Simulation summary

At the r2SCAN level, IMoO6Rb (No. 33) shows a hole effective mass along a of 3.0 m_e, an effective mass of holes in the c direction of 5.0 m_e and a b-axis hole effective mass of 8.2 m_e.
According to r2SCAN, SnTa3(PO4)6 (R3) has a hole effective mass in the ab plane of 12 m_e and an effective mass of holes in the c direction of 6.2 m_e.
According to r²SCAN+U, Sr4Y2Fe6O15 (Fmm2) has a hole effective mass along a of 11 m_e.
According to r²SCAN+rVV10, Br8Ce (No. 15) has a hole effective mass at 2° from the normal to the ab plane of 1.5 m_e, a b-axis hole effective mass of 9.6 m_e and a m_h* (2° from a) of 10 m_e.
According to r²SCAN+rVV10, BaSb (P-6m2) has a hole effective mass in the ab plane of 1.2 m_e and an effective mass of holes in the c direction of 0.44 m_e.
At the r2SCAN level, Si19Te8 (No. 161) shows a hole effective mass in the ab plane of 0.94 m_e and an effective mass of holes in the c direction of 2.3 m_e.
According to r2SCAN, CaO6Rb2Se2 (No. 166) has a hole effective mass in the ab plane of 8.8 m_e and an effective mass of holes in the c direction of 2.9 m_e.
At the r²SCAN+rVV10 level, Au2Br4Cd (No. 121) shows a hole effective mass in the ab plane of 1.2 m_e and an effective mass of holes in the c direction of 2.0 m_e.
According to r²SCAN+rVV10, Br5LiSnTl2 (No. 36) has a hole effective mass along a of 0.92 m_e, a b-axis hole effective mass of 0.97 m_e and an effective mass of holes in the c direction of 1.7 m_e.
According to r²SCAN+U, ordered Hf0.5Ti0.5F3 (No. 166) has a hole effective mass in the ab plane of 17 m_e and an effective mass of holes in the c direction of 14 m_e.
According to r²SCAN+rVV10, InSe3 (No. 1) has an effective hole mass 12° away from the [10−1] direction of 0.68 m_e, an effective hole mass 19° away from the [1−10] direction of 1.2 m_e and an effective hole mass 23° away from the [110] direction of 2.3 m_e.
At the r2SCAN level, Sr2EuTaO6 (R-3) shows a hole effective mass in the ab plane of 4.7 m_e and an effective mass of holes in the c direction of 5.3 m_e.